Zr3AlC (space group Cmcm) by r²SCAN, for the best-conducting or the mean polarisation (remark: above a zero of ε1 at 1.76 eV that is too damped to count) => lowest plasmon energy ħω_p (highest-conductivity or averaged polarization) 17.01 eV
In4Lu3NiRh (space group P-6) by r²SCAN+rVV10, with independent particles => 193 nm k value of the film 2.01, index of refraction of the film at 193 nm 1.23
Hf$_{3}$Te$_{2}$(001) surface (space group I4/mmm) by r²SCAN+rVV10 => work function φ 4.09 eV
Mg$_{3}$NiO$_{4}$ (space group Pm$\bar{3}$m) by HSE06 => Λ at κ$_{cum}$/κ$_{L}$ = 0.5 (HSE06 phonon BTE, 300 K) 198.7 nm, fractional four-phonon scattering rate Γ$_{4}$/Γ$_{tot}$ of heat-carrying phonons at 300 K from the HSE06 Boltzmann transport equation (BTE) 5.8 %, relative increase in HSE06 κ$_{ph}$ at T = 300 K with all elements monoisotopic 5.1 %
V4AlC3 MAX phase (space group P63/mmc) by r2SCAN => magnetic moment per atom 0.00 μ_B/atom
Ir$_{5}$Sn$_{7}$ (space group P$\bar{4}$n2), wavelength: 633, thickness: 10 by r2SCAN => CIELAB yellow-blue coordinate b* 0.0, CIELAB chroma 1, solar absorptance of a flat surface 51 %, visible light transmission (VLT) at 10 nm film thickness 23 %, photon-energy span of the hyperbolic band 0.00 eV, 633 nm reflectivity contrast between light polarizations 1 points
AgGaAl2As2Te2 (space group P-4m2) by HSE06 => theoretical lowest direct bandgap 1.51 eV, theoretical energy gap including spin-orbit interaction 1.37 eV, mass density 4.96 g/cc, energy above the lowest-energy combination of other phases 34 meV per atom
hexagonal Laves phase MgIr$_{2}$ by r²SCAN+rVV10 => mass density 14.11 g/cc, energy above the lowest-energy combination of other phases 29 meV per atom, atomization energy per atom 5.94 eV per atom, electronic DOS g(E$_{F}$) 0.72 per eV per atom